Within r2SCAN molecular dynamics, the Si recoil in trisilicon tetranitride (β-Si3N4 structure, bonded to 4 N, 182-atom cell at 0 K, kicked about 3° off [-1010], 55° from pointing at a bonded neighbour, on a line that passes 0.9 Å from the N atom 3.2 Å ahead, one trajectory after a recoil of 74 eV) is found to have an instantaneous KE of the primary recoil (t = 37.54 fs) of 3.69 eV, an instantaneous KE of the primary recoil (t = 54.43 fs) of 0.12 eV, an instantaneous KE of the primary recoil (t = 83.56 fs) of 0.23 eV, an instantaneous KE of the primary recoil (t = 123.54 fs) of 1.14 eV, an instantaneous KE of the primary recoil (t = 184.74 fs) of 0.89 eV and an instantaneous KE of the primary recoil (t = 275.5 fs) of 0.19 eV.
The O recoil in aluminum(III) oxide (corundum structure, bonded to 4 Al, 190-atom cell at 0 K, kicked about 3° off [-1010], 48° from pointing at a bonded neighbour, on a line that passes 0.1 Å from the O atom 2.5 Å ahead, one trajectory after a recoil of 22.6 eV) was studied in r2SCAN molecular dynamics, where its instantaneous KE of the primary recoil (t = 313.73 fs) equals 0.05 eV.